- HfMoCN (#156): DFT (LDA) (remark: doubtful: it includes the strain energy of another functional's geometry) formation energy -0.98 eV atom⁻¹
- Cs2KGaCl6 (F-43m): PET-OMat-S (machine-learned potential) formation energy -1.76 eV atom⁻¹